Computed values

* ordered Cs0.5Rb0.5S [Imm2]: SevenNet-0 (machine-learned potential) formation energy -0.94 eV per atom
* AsCsRb2 [Fm-3m]: HSE06 calculated direct band gap 1.353 eV
* BaHf2KO6 [Fm-3m]: PBEsol calculated Eg 0.00 eV
* Ba2MoNZn [P4/mmm]: LDA (remark: doubtful; without LO-TO splitting) maximum zone-center phonon frequency (no LO-TO splitting) 566 cm⁻¹